P4/nmm BiOBr(001) on F-43m ZnSe(100) by r²SCAN+rVV10 with HSE06 band edges (remark: this method missed its lab check) => CBO (BiOBr − ZnSe) -2.08 eV
hexagonal AuNiBa2As2 (space group P-6m2), 197Au Mössbauer spectrum by r²SCAN+rVV10 => quadrupole splitting (QS) at the Au site 4.81 mm/s, Au-site V_zz 45.4 ×10²¹ V/m², electric field gradient asymmetry η at the gold nucleus 0.00
rhombohedral Mo6CsSe7 (space group R-3) by r²SCAN => elastic shear modulus 10.0 GPa, modulus of elasticity 27.3 GPa, universal anisotropic index 11
orthorhombic Ga6InZn (space group Pmm2) by r²SCAN => daylight transmission at 10 nm thickness 19 %